Computed values

rearranged form of fluorinated α-Al2O3(1-102), with terminal F and bridging F, after adsorbing 6.6 HF per nm², surface area of 1.22 nm² per cell by r²SCAN+rVV10 (remark: a rebuilt layer, which a real surface needn't reach) → avg. Bader partial charge prior to modification, surface O binding 1 added H -1.71 e, post-modification mean Bader charge of surface O bound to 1 added H -1.50 e, average backbond length to Al before the modification for surface O bound to 1 of the added H (intact backbonds only) 1.767 angstrom, final mean length of surviving O–Al back bonds at surface O coordinated by 1 added H 1.917 angstrom